Simulation summary

With HSE06 hybrid DFT, we obtain for Ra3In2(PO4)4 in P21/c a cell volume per atom of 14.8 Å³ per atom.